First-principles data

CuGa2O4 (space group #51) | r2SCAN+U | formation energy per atom -1.8 eV/atom; vs experimental value: CuGa2O4 (Fd-3m): formation enthalpy -1228 kJ/mol, or -1.8182 eV/atom (298 K)
TiC30Sb3Te6 (space group #143) | r2SCAN meta-GGA | formation energy per atom -0.1 eV/atom